Computed values

With DFT (r2SCAN), we obtain for Y segregated at the Σ3 (111)[1-10] symmetric tilt grain boundary in fcc Cu (area per solute atom of 0.66 nm²) (remark: only its sign was checked against measurements) a ΔW_sep per solute atom (Rice-Wang), solute at the most stable site of either fracture surface, negative for embrittlement of -1.84 eV and a work of separation with solute minus that without, per area (solute at the most stable site of either fracture surface) of -0.44 J/m².
Calculations on Ti at the Σ13 (510)[001] symmetric tilt grain boundary in fcc Al (one solute atom per 1.22 nm²) with DFT (r2SCAN) (remark: only its sign was checked against measurements; may depend on the cell's size) yield a ΔW_sep per solute atom (Rice-Wang), solute at the most stable site of either fracture surface, negative for embrittlement of 0.29 eV and a work of separation with solute minus that without, per area (solute at the most stable site of either fracture surface) of 0.04 J/m².
Calculations on Hf at the coincidence interface of Mo(110) with TiN(001) (one solute atom per 0.84 nm², matched at 12:10 surface cells, rotated by 26.2°, TiN strained by -1.9% and -4.1%) with DFT (r2SCAN) (remark: this method missed its lab check; an idealized interface, with no sites tried inside the TiN; the fracture surfaces are metastable) yield a change in ideal work of separation per segregant atom, Rice-Wang thermodynamic model, segregant on the Mo fracture surface (negative if embrittling) of -0.36 eV and a change in work of separation per unit area (solute on the Mo fracture surface) of -0.07 J/m².
With DFT (r2SCAN), we obtain for Co substituting for Ti at the coincidence interface of C54 TiSi2(001) with Ti-terminated TiN(111) (one solute atom per 1.38 nm², matched at 7:19 surface cells, rotated by 4.2°, TiN strained by -3.1% and -3.6%, with a the shortest axis and c the longest) (remark: this method missed its lab check; an idealized interface, with no sites tried inside the TiN; the host has moments that may be an artifact; the interface was relaxed in a higher electronic state; the fracture surfaces are metastable; the conductor would break within itself first) a ΔW_sep per solute atom (Rice-Wang), solute on the TiSi2 fracture surface, negative for embrittlement of -0.16 eV and a solute-induced change in the work of separation per unit area, with the solute left on the TiSi2 fracture surface of -0.02 J/m².
Calculations on W segregated at the Σ9 (114)[1-10] symmetric tilt grain boundary in fcc Ir (area per solute atom of 1.25 nm²) with RPBE (remark: only its sign in r2SCAN was checked against measurements; the parted cell's thin grains changed as it relaxed) yield a Rice-Wang strengthening energy per solute atom (positive = strengthening, negative = embrittling), solute left at its as-cleaved site of 0.82 eV.
Calculations on carbon at the coincidence-lattice interface between Ru(0001) and the N-terminated (000-1) face of wurtzite-structure AlN (one impurity atom per 0.76 nm², near-coincidence match of 4:3 surface cells, in-plane rotation 30°, misfit accommodated by straining AlN 0.5% and 0.5%) with DFT (r2SCAN) (remark: this method missed its lab check; an idealized interface, with no sites tried inside the AlN; includes a transfer of charge that parted faces wouldn't have) yield a ΔW_sep per solute atom (Rice-Wang), solute on the AlN fracture surface, negative for embrittlement of -1.84 eV and a solute-induced change in the work of separation per unit area, with the solute left on the AlN fracture surface of -0.39 J/m².
With RPBE, we obtain for Au at the Σ3 (111)[1-10] symmetric tilt grain boundary of bcc Mo (area per solute atom of 0.69 nm²) (remark: only its sign in r2SCAN was checked against measurements) a ΔW_sep per solute atom (Rice-Wang), solute at the most stable site of either fracture surface, negative for embrittlement of -0.80 eV.
With DFT (r2SCAN), we obtain for Ta substituting for W at the (103)[010] symmetric tilt grain boundary in C11b WSi2 (one solute atom per 1.00 nm²) (remark: not checked against measurements) a ΔW_sep per solute atom (Rice-Wang), solute at the most stable site of either fracture surface, negative for embrittlement of -0.26 eV, a work of separation with solute minus that without, per area (solute at the most stable site of either fracture surface) of -0.04 J/m² and an E(solute at its most stable site on either fracture surface) − E(solute substituted in bulk WSi2) of -0.37 eV.
Calculations on Si substituting for Ni at the coincidence interface of NiAl(110) with N-terminated wurtzite AlN(000-1) (one solute atom per 0.93 nm², matched at 8:11 surface cells, rotated by 12.4°, AlN strained by 3.7% and -2.7%) with RPBE (remark: the same calculation in r2SCAN missed its lab check; an idealized interface, with no sites tried inside the AlN; the conductor would break within itself first) yield a ΔW_sep per solute atom (Rice-Wang), solute on the NiAl fracture surface, negative for embrittlement of -0.29 eV.
With RPBE, we obtain for Mn in place of Si at the Σ3 (112)[1-10] symmetric tilt boundary of CaF2-structure CoSi2 (area per solute atom of 1.04 nm²) (remark: not checked against measurements; the fracture surfaces are metastable) a ΔW_sep per solute atom (Rice-Wang), solute at the most stable site of either fracture surface, negative for embrittlement of -0.65 eV.
With DFT (r2SCAN), we obtain for Pt at the Σ5 (210)[001] symmetric tilt grain boundary in fcc Rh (one solute atom per 0.81 nm²) (remark: only its sign was checked against measurements; the host has moments that may be an artifact) a ΔW_sep per solute atom (Rice-Wang), solute at the most stable site of either fracture surface, negative for embrittlement of -0.10 eV and a work of separation with solute minus that without, per area (solute at the most stable site of either fracture surface) of -0.02 J/m².
Calculations on S substituting for Si at the coincidence interface of tetragonal MoSi2(110) with Ru(0001) (Γ = 1/1.24 atoms/nm², 7:19 interface supercell, twisted by 4.2°, Ru lattice strained 1.6% and 1.3%) with DFT (r2SCAN) (remark: this method missed its lab check; an idealized interface, with no sites tried inside the Ru; the conductor would break within itself first) yield a change in ideal work of separation per segregant atom, Rice-Wang thermodynamic model, segregant on the Ru fracture surface (negative if embrittling) of -2.14 eV and a change in work of separation per unit area (solute on the Ru fracture surface) of -0.28 J/m².
Calculations on Co segregated to the coincidence interface between Cu(111) and Mo(110) (Γ = 1/1.11 atoms/nm², 10:8 interface supercell, twisted by 5.3°, Mo lattice strained 0.3% and -1.7%) with DFT (r2SCAN) (remark: this method missed its lab check; an idealized interface, with no sites tried inside the Mo; the conductor would break within itself first) yield a change in ideal work of separation per segregant atom, Rice-Wang thermodynamic model, segregant on the Mo fracture surface (negative if embrittling) of 0.40 eV and a change in work of separation per unit area (solute on the Mo fracture surface) of 0.06 J/m².
With RPBE, we obtain for Al substituting for Mo at the coincidence interface of tetragonal MoSi2(110) with Ta-terminated WC-type TaN(0001) (one solute atom per 0.71 nm², matched at 4:9 surface cells, rotated by 0.1°, TaN strained by 2.8% and 2.5%) (remark: the same calculation in r2SCAN missed its lab check; an idealized interface, with no sites tried inside the TaN; the conductor would break within itself first) a ΔW_sep per solute atom (Rice-Wang), solute on the TaN fracture surface, negative for embrittlement of -0.57 eV.
With DFT (PBEsol), we obtain for Ni at the Rh(111)/TaN(0001) coincidence interface with N-terminated WC-type TaN (one impurity atom per 1.00 nm², near-coincidence match of 16:13 surface cells, in-plane rotation 13.9°, misfit accommodated by straining TaN 1.5% and 1.5%) (remark: the same calculation in r2SCAN missed its lab check; an idealized interface, with no sites tried inside the TaN; the fracture surfaces are metastable) a change in ideal work of separation per segregant atom, Rice-Wang thermodynamic model, segregant on the Rh fracture surface (negative if embrittling) of 0.35 eV.
Calculations on the Zr-doped (11-22)[1-100] symmetric tilt GB in hcp Ru (area per solute atom of 0.95 nm²) with RPBE (remark: only its sign in r2SCAN was checked against measurements) yield a ΔW_sep per solute atom (Rice-Wang), solute at the most stable site of either fracture surface, negative for embrittlement of -0.80 eV.